First-principles data

1. YScPdZn (space group #99): r2SCAN Vzz at the Pd nucleus -4.63 ×10²¹ V/m², asymmetry parameter of the electric field gradient at Pd 0.00, size of the Pd NMR quadrupolar coupling CQ 73.9 MHz, frequency of the uppermost Pd NQR line 22.2 MHz, Vzz at the Zn nucleus -0.16 ×10²¹ V/m², asymmetry parameter of the electric field gradient at Zn 0.00
2. Y₄W₂Al₃C₃ (space group #15): r2SCAN D(EF) with spin-orbit interaction 0.45 per eV per atom, cohesive energy with SOC 5.83 eV/atom